{"formula": "Hg2SSe", "sg": "P3m1", "xc": "PBEsol", "V/N [A^3/atom]": 27}